First-principles data

SOGGA gives NiPdGe (P-62m) a DOS within ~0.4 eV of EF of 0.476 states/eV per atom and an alloy formation enthalpy from the P-62m parent compounds Pd2Ge and Ni2Ge of 92.09 meV atom⁻¹. r²SCAN gives a neutral Mg vacancy (site 6 of 7) in Mg7ZnO8 (Cm) (32-atom cell) a total spin moment per cell of 2 Bohr magnetons and a highest spin magnetic moment among all atomic sites of 0.524 Bohr magnetons. LDA gives a sheet of Sb6S4Se2Te3 (Cm) (2 layers) (remark: doubtful) an electron affinity (EA) of 4.72 eV. r²SCAN predicts that Sr2NiPdIn2 (Pmn21) has a volume per atom of 24.1 Å³/atom. MACE-MPA-0 (machine-learned potential) gives NbV2S6 (P-31m) (remark: doubtful: it includes the strain energy of another functional's geometry) a formation energy per atom of -0.86 eV/atom. optB88-vdW predicts that I replacing Te in ScTeS (Cmcm) (substituted fraction x = 1/12) (remark: doubtful: it includes the strain energy of another functional's geometry) has an energy of substitution of -0.49 eV. r²SCAN gives the (11-20) surface plane of calcium nitride chloride (Ca2NCl) (P63/mmc) (t_film = 7.2 Å) an IP of 3.06 eV. HSEsol gives the (010) surface of BaScCuSe3 (P21/m) (8.0 Å film) a theoretical direct gap Eg,dir of 2.595 eV. GGA-PBEsol predicts that a neutral Pd-on-Ga antisite defect in RuPdGa2 (Fm-3m) (cell size N_atoms = 32) has a DOS within ~0.4 eV of EF of 0.390 states/eV per atom. GW (G₀W₀@r2SCAN) gives the (100) surface plane of strontium peroxide (SrO2) (Cmcm) (t_film = 5.2 Å) (remark: doubtful) a theoretical E_gap of 5.50 eV. r²SCAN gives a neutral Ag-on-In antisite defect in AgInGa2 (P4/mmm) (cell size N_atoms = 32) an average outward breathing displacement of the defect's nearest neighbours of -0.074 Å and a largest atomic shift in the host crystal of 0.167 Å. r²SCAN gives a La4Au2Ag3(11-20) slab (P-3m1) (t_film = 10.2 Å) a DOS within ~0.2 eV of EF of 0.948 states/eV per atom. When YbSn3 (Pm-3m) is measured, the formation enthalpy is -45.86 kcal/mol (AuCu3 type, 298 K, DTA). r2SCAN+D3(BJ) gives YbSn3 (Pm-3m) (remark: doubtful: it includes the strain energy of another functional's geometry) a formation energy per atom of -0.47 eV/atom. vdW-DF3-opt1 gives W replacing Nb in Hf4NbC5 (I4/m) (substituted fraction x = 1/4) a DOS within ~0.4 eV of EF of 0.240 states/eV per atom. GGA-PBEsol predicts that MgSc2GeO6 (R3) has a bulk modulus B0 of 167 GPa. TM predicts that LuBiO4 (C2/c) has a hole effective mass (harmonic mean over directions) of 3.225 m0. r2SCAN+rVV10 predicts that a neutral vacancy on the Sn sublattice (site 1 of 3) in TiFe6Sn6 (P6/mmm) (cell size N_atoms = 39) (remark: not the ground state) has a DOS within ~0.4 eV of EF of 0.529 states/eV per atom, a spin polarization near EF of -22.77 %, a total spin moment per cell of 47 Bohr magnetons and a highest spin magnetic moment among all atomic sites of 2.742 Bohr magnetons. PET-OMat-S (machine-learned potential) gives V4Ni5 (I4/mmm) a C44 of 88.95 GPa, a maximum zone-centre vibrational frequency of the computational cell of 329.0 cm-1, a Hill-averaged Poisson ratio of 0.349, a longitudinal wave velocity of the polycrystalline aggregate of 6.054 km/s, an aggregate shear-wave velocity VS of 2.917 km/s and a Debye temperature from elastic wave velocities of 429.0 K. r2SCAN+SOC gives a neutral H interstitial in Pt7Ag (Fm-3m) (cell size N_atoms = 32) a DOS within ~0.4 eV of EF of 1.025 states/eV per atom. r²SCAN predicts that Mg substituting for Mn in MnCo2Al (Fm-3m) (1 in 8) has a DOS within ~0.4 eV of EF of 0.775 states/eV per atom, a spin polarization near EF of 18.21 %, a total spin moment per cell of 29.1 Bohr magnetons and a highest spin magnetic moment among all atomic sites of 3.045 Bohr magnetons. HSE06 gives the (110) surface of RhPtGe (F-43m) (10.1 Å film) a DOS within ~0.2 eV of EF of 0.334 states/eV per atom. GGA-PBEsol predicts that Pb substituting for Ga (site 4 of 6) in a sheet of Ga3SeS2 (1 in 18) (remark: doubtful) has an E_vac − EF of 4.63 eV. GGA-PBEsol gives the (10-10) surface of Sc3NiAu2 (P-3m1) (4.0 Å film) an E_surf of 1.42 J/m². optPBE-vdW gives Cr replacing Cu in a sheet of copper germanate (CuGeO3) (substituted fraction x = 1/6) (remark: doubtful: it includes the strain energy of another functional's geometry) an energy of substitution of -2.50 eV. rev-vdW-DF2 gives MoSeTe (P63mc) an electron effective mass of 0.53 m0. r²SCAN predicts that a (10-10)-oriented slab of RhPdAs (with a thickness of about 11 Å, orientation given in the ordered crystal's own axes) has a DOS within ~0.2 eV of EF of 0.382 states/eV per atom. GGA-PBEsol predicts that Cd replacing Al in ZrRuAl (P31m) (substituted fraction x = 1/9) has a DOS within ~0.4 eV of EF of 0.699 states/eV per atom. PET-OMat-S (machine-learned potential) gives the (110) surface of VW2GeSi5 (I4mm) (6.8 Å film) an E_surf of 1.93 J/m². LDA predicts that the (100) surface of CaRh2GaGe (P4/nmm) (8.3 Å film) (remark: doubtful: it includes the strain energy of another functional's geometry) has an E_surf of 1.52 J/m². HSEsol+SOC predicts that a PbSn2Te3(100) slab (Immm) (t_film = 11.2 Å) (remark: doubtful) has a theoretical E_gap of 0.00 eV. GGA-PBEsol gives a Co2PtNi3(010) slab (Amm2) (t_film = 6.4 Å) an E_vac − EF of 4.74 eV. PET-OMAD-S (machine-learned potential) predicts that Mg replacing Si in B20 nickel monosilicide (substituted fraction x = 1/16) has an energy of substitution of -0.54 eV.